Calculated properties

compound	space group	system	functional	remark	result
InAl$_{3}$P$_{4}$	P$\bar{4}$3m	Ar$_{i}$ defect, atomically ordered alloy	DFT-r2SCAN	-	shortest Ar–Al separation, defect charge +2 2.48 angstrom; shortest Ar–Al separation, defect charge 0 2.55 angstrom
the aqueous cleavage of the Si-O bond of Si(OH)3-OH by H3PO4 with H3O⁺	-	3 further explicit waters, etchant at 1 mol/L, its parts already together, associative path	ωB97M-V/SMD//B3LYP-D4	this method missed its lab check	gas-phase electronic contribution to ΔG‡ at 25 °C -48.7 kJ mol⁻¹; implicit solvation term in ΔG‡ (25 °C) 24.5 kJ mol⁻¹; ΔZPVE term in ΔG‡ (25 °C) 21.1 kJ mol⁻¹; thermal enthalpy component of the free energy barrier at 25 °C -4.5 kJ mol⁻¹
amorphous InZnO_x (In/Zn = 5/1)	-	In atom (bonded to 5 O; to 6 O without the defect; 2.52 Å from the defect) at an O vacancy (charge +2; the missing O was bonded to 4 In; nearest metals In at 2.4 Å, In at 2.4 Å, In at 2.5 Å, In at 2.6 Å and Zn at 3.7 Å)	LAK on r²SCAN geometries	such values missed their lab check, which had only other elements; a learned potential made the glass	¹¹⁵In NMR quadrupolar coupling parameter C_Q 295 MHz
fluorine-terminated m-HfO$_{2}$(001) with a bridging F density of 7.6 nm⁻²	-	surface Hf atom (bonded to 5 O and F, and to 2 F of the adsorbate; 1.4 Å below the adsorbate-free surface's top heavy atom) beside reacted F2 (split into 2 × F (on Hf)), θ = 0.95 nm⁻²	HSE06 ΔSCF on r²SCAN+rVV10 geometries	its lab check passed, but had no case like this; one of several forms of this termination; the surface is metastable, as it has a lower form; other products may be lower; less sure for a transition metal in a compound	XPS chemical shift of Hf 4f7/2 from the substrate component 0.18 eV